bare W(110), reaction Mo(C6H6)2 → C12H11Mo* + H* (by C-H scission) at a full inhibitor layer of aniline (bound by aniline → C6H6N* + ½ H2; 2.7 per nm²), less one molecule per cell,, 1.48 nm² cell, gas at 10 Pa | transition-state theory on r2SCAN+rVV10 (remark: not checked against measurements; a by-product's leaving isn't counted; a spectator ligand has slipped on or left its metal; a structure isn't fully relaxed; an unconfirmed saddle; other bonds change too; with estimated vibrations) | log10 of the site-normalized net reaction rate in s⁻¹ at 150 °C, with competing channels neglected: 4.2 | log10 of the site-normalized net reaction rate in s⁻¹ at 250 °C, with competing channels neglected: 4.2 | log10 of the site-normalized net reaction rate in s⁻¹ at 350 °C, with competing channels neglected: 4.1
clean (0001) facet of Ru, reaction TiBr4 → TiBr4* (between the inhibitors) at a full inhibitor layer of butanethiol (bound by BuSH → C4H9S* + ½ H2; 5.7 per nm²), less one molecule per cell,, surface cell area 1.57 nm², p = 10 Pa | transition-state theory on r2SCAN+rVV10 (remark: not checked against measurements; from a constrained structure, not a true saddle; the adsorbed precursor is ionized, so this holds only at about one per cell; the inhibitors move aside, over an unknown barrier; the product can fall back, so it assumes a further step that takes 1 s; the top may be a constrained point on the way into the layer; with estimated vibrations) | log10 of the site-normalized net reaction rate in s⁻¹ at 250 °C, with competing channels neglected: -3.1 | log10 of the site-normalized net reaction rate in s⁻¹ at 400 °C, with competing channels neglected: -2.6 | log10 of the site-normalized net reaction rate in s⁻¹ at 550 °C, with competing channels neglected: -2.9
wurtzite CoO(0001) with 5.7 bridging OH per nm² (a model of cobalt's native oxide), reaction HfCp(NMe2)3 → Hf(C5H5)(NMe2)2* + NMe2* (HfCp(NMe2)3 = (cyclopentadienyl)tris(dimethylamido)hafnium), 1.40 nm² cell, gas at 10 Pa | transition-state theory on HSE06-D3(BJ)//r2SCAN+rVV10 (remark: r2SCAN+rVV10 missed its lab check on sticking probabilities; a lower path may exist; includes a rearrangement of the surface; the product can fall back, so it assumes a further step that takes 1 s; with estimated vibrations) | log10 of the site-normalized net reaction rate in s⁻¹ at 150 °C, with competing channels neglected: -0.4 | log10 of the site-normalized net reaction rate in s⁻¹ at 250 °C, with competing channels neglected: -4.0 | log10 of the site-normalized net reaction rate in s⁻¹ at 350 °C, with competing channels neglected: -6.4 | log10 of the site-normalized net reaction rate in s⁻¹ at 450 °C, with competing channels neglected: -8.2
clean (100) surface of TiN, reaction [C6H6N]* + Ru(EtCp)(NC4H4) → EtCp* + [C6H6N]Ru(NC4H4) (Ru(EtCp)(NC4H4) = (ethylcyclopentadienyl)(pyrrolyl)ruthenium) at a full inhibitor layer of aniline (bound by aniline → C6H6N* + ½ H2; 4.5 per nm²), surface cell area 1.78 nm², p = 10 Pa | transition-state theory on r2SCAN+rVV10 (remark: not checked against measurements; from a constrained structure, not a true saddle; its electronic state is in doubt; the final products' energy is unknown; with estimated vibrations) | log10 of the site-normalized net reaction rate in s⁻¹ at 150 °C, with competing channels neglected: -70.9 | log10 of the site-normalized net reaction rate in s⁻¹ at 250 °C, with competing channels neglected: -57.5 | log10 of the site-normalized net reaction rate in s⁻¹ at 350 °C, with competing channels neglected: -48.4